DFT results

Within r2SCAN meta-GGA, Ni3AgPb2Bi (Cm) is found to have a ⟨d⟩ from the Pb site to its 5 NNs of 2.730 angstrom.